Within r2SCAN+U, Ni3Fe4(PO4)6 (No. 2) is found to have a mean Bader charge (Ni) of 1.44 e, a mean Bader charge (Fe) of 2.03 e, a mean Bader charge (P) of 3.89 e and a mean Bader charge (O) of -1.49 e.

Ni5B3 (I4/mcm) was studied in r²SCAN, where its mean Bader charge (Ni) equals 0.16 e and its mean Bader charge (B) equals -0.26 e.

SmCoGa5 (No. 123) was studied in r²SCAN, where its mean Bader charge (Sm) equals 1.28 e, its mean Bader charge (Co) equals -0.55 e and its mean Bader charge (Ga) equals -0.15 e.

Within r²SCAN, La2Fe2Al (P4/mbm) is found to have a mean Bader charge (La) of 1.06 e, a mean Bader charge (Fe) of -0.80 e and a mean Bader charge (Al) of -0.52 e.

CaPd2Sb2 (P4/nmm) was studied in r²SCAN, where its mean Bader charge (Ca) equals 1.47 e, its mean Bader charge (Pd) equals -0.69 e and its mean Bader charge (Sb) equals -0.04 e.

double perovskite NiMnIn2O6 was studied in r2SCAN+U, where its mean Bader charge (Ni) equals 1.35 e, its mean Bader charge (Mn) equals 2.00 e, its mean Bader charge (In) equals 1.98 e and its mean Bader charge (O) equals -1.22 e.

Within r2SCAN+rVV10, RbTiTe2 (No. 15) is found to have a mean Bader charge (Rb) of 0.82 e, a mean Bader charge (Ti) of 1.37 e and a mean Bader charge (Te) of -1.09 e.

CsSnSbSe3 (P21/m) was studied in r2SCAN+rVV10, where its mean Bader charge (Cs) equals 0.80 e, its mean Bader charge (Sn) equals 0.72 e, its mean Bader charge (Sb) equals 1.07 e and its mean Bader charge (Se) equals -0.86 e.

Co5PdS8 (No. 216) was studied in r²SCAN, where its mean Bader charge (Co) equals 0.79 e, its mean Bader charge (Pd) equals 0.31 e and its mean Bader charge (S) equals -0.53 e.

Sc4CN (No. 10) was studied in r²SCAN, where its mean Bader charge (Sc) equals 1.16 e and its mean Bader charge (C) equals -2.38 e.

strontium tellurite (No. 5) was studied in r²SCAN, where its mean Bader charge (Sr) equals 1.67 e, its mean Bader charge (Te) equals 2.24 e and its mean Bader charge (O) equals -1.30 e.

Within r²SCAN, Ag4SiSe4 (Cm) is found to have a mean Bader charge (Ag) of 0.34 e, a mean Bader charge (Si) of 2.14 e and a mean Bader charge (Se) of -0.88 e.

YAg2Al3 (No. 191) was studied in r²SCAN, where its mean Bader charge (Y) equals 1.68 e, its mean Bader charge (Ag) equals -1.64 e and its mean Bader charge (Al) equals 0.53 e.

Ba2MgAu4Sn3 (No. 115) was studied in r²SCAN, where its mean Bader charge (Ba) equals 1.30 e, its mean Bader charge (Mg) equals 1.48 e, its mean Bader charge (Au) equals -1.20 e and its mean Bader charge (Sn) equals 0.23 e.

Within r2SCAN+rVV10, La2SnAs4 (No. 115) is found to have a mean Bader charge (La) of 1.57 e, a mean Bader charge (Sn) of 0.51 e and a mean Bader charge (As) of -0.91 e.

La2Pt4AlSn3 (No. 115) was studied in r²SCAN, where its mean Bader charge (La) equals 1.64 e, its mean Bader charge (Pt) equals -1.61 e, its mean Bader charge (Al) equals 1.66 e and its mean Bader charge (Sn) equals 0.50 e.

Within r²SCAN, Y2Ru2Zn15 (No. 166) is found to have a mean Bader charge (Y) of 1.66 e, a mean Bader charge (Ru) of -0.62 e and a mean Bader charge (Zn) of -0.14 e.

LiLaBiH (No. 129) was studied in r²SCAN, where its mean Bader charge (Li) equals 0.86 e, its mean Bader charge (La) equals 1.62 e, its mean Bader charge (Bi) equals -1.80 e and its mean Bader charge (H) equals -0.68 e.

C11H10BrF3N2O3S (No. 2) was studied in r2SCAN+rVV10, where its mean Bader charge (C) equals 0.34 e, its mean Bader charge (H) equals 0.13 e, its mean Bader charge (O) equals -1.40 e, its mean Bader charge (N) equals -1.28 e, its mean Bader charge (S) equals 3.52 e and its mean Bader charge (Br) equals 0.27 e.

LuNi2Ge2 (No. 139) was studied in r²SCAN, where its mean Bader charge (Lu) equals 1.72 e, its mean Bader charge (Ni) equals -0.36 e and its mean Bader charge (Ge) equals -0.50 e.

MgAg4Au (No. 12) was studied in r²SCAN, where its mean Bader charge (Mg) equals 1.59 e, its mean Bader charge (Ag) equals -0.22 e and its mean Bader charge (Au) equals -0.69 e.

Within r²SCAN, Cs3BiV2O8 (P-3m1) is found to have a mean Bader charge (Cs) of 0.87 e, a mean Bader charge (Bi) of 2.09 e, a mean Bader charge (V) of 2.22 e and a mean Bader charge (O) of -1.14 e.

Within r²SCAN, La4Mg7Ge6 (No. 12) is found to have a mean Bader charge (La) of 1.37 e, a mean Bader charge (Mg) of 1.47 e and a mean Bader charge (Ge) of -2.62 e.

Within r2SCAN+rVV10, Si2TeSe3 (No. 8) is found to have a mean Bader charge (Si) of 1.90 e, a mean Bader charge (Te) of -0.45 e and a mean Bader charge (Se) of -1.12 e.